First-principles data

formula	case	functional	remark	IR intensity per cell with the field normal to the surface [km/mol]
amorphous SiO2 with 4.1 OH per nm²	band of the antisymmetric deformation of CH3 bonded to C (mixed with the bend of CH bonded to two C and Ru; 3 modes per cell) at the reacting site before the step O-H* + O-Ru(EtCp)* → (O)2Ru* + EtCpH (earlier: Ru(EtCp)(dmpd) binds at O-H and loses dmpd as Hdmpd; dmpd = 2,4-dimethylpentadienyl), 1.5 nm² cell	rev-vdW-DF2	not checked against measurements; one small patch, and a learned potential made the glass	0.7